DFT results

[HISS] N dangling bond (backed by two Si) with added H near the interface of SiO2 on Si3N4, 5.1 Å deep in a-Si₃N₄, measured from interface 1 (remark: one site in one model; shallow levels aren't counted; a lower structure may be missing): stable charge state q for any EF in the a-Si₃N₄ gap = 0.00 e